Calculated properties

Al2MgN4Si (Pmn21, orthorhombic), (110)-oriented surface | r²SCAN (remark: on (110), C nearest to Al, H to N) | DFT-r2SCAN reaction barrier for CH4 dissociation starting from the free molecule and clean surface: 0.43 eV | energy barrier for CH4 dissociation from the molecularly adsorbed state (r²SCAN): 0.65 eV | ETS for CH4 dissociation in r2SCAN: 0.43 eV
Ni3Sc5 (P4/ncc, tetragonal), (211)-oriented surface | r²SCAN (remark: on (211), C next to Sc, H to Ni and Sc) | DFT-r2SCAN reaction barrier for CH4 dissociation starting from the free molecule and clean surface: 0.37 eV | energy barrier for CH4 dissociation from the molecularly adsorbed state (r²SCAN): 0.63 eV | ETS for CH4 dissociation in r2SCAN: 0.37 eV | r2SCAN energy of CH4 fragments coadsorbed on neighboring sites: -1.26 eV